Crystal & System & Theory & Remark & Core-level Cl 2p3/2 binding-energy shift (relative to Cl bonded to Cl in gaseous Cl2) [eV] & Initial-state part of the Cl 2p3/2 shift (relative to Cl bonded to Cl in gaseous Cl2) [eV] & Final-state (screening) part of the Cl 2p3/2 shift (relative to Cl bonded to Cl in gaseous Cl2) [eV] \\
\hline
aminated monoclinic HfO2(001), with 3.8 bridging NH2 and 3.8 bridging OH per nm² & Cl atom (bonded to Cl; accepting an H bond from N) of intact adsorbed Cl2, coverage 0.95 per nm² & r2SCAN ΔSCF on r2SCAN+rVV10 geometries & not checked against measurements; the surface is metastable, as it has a lower form; at best metastable, as a reacted form is lower; a bond of the surface opens & -6.00 & -3.40 & -2.60 \\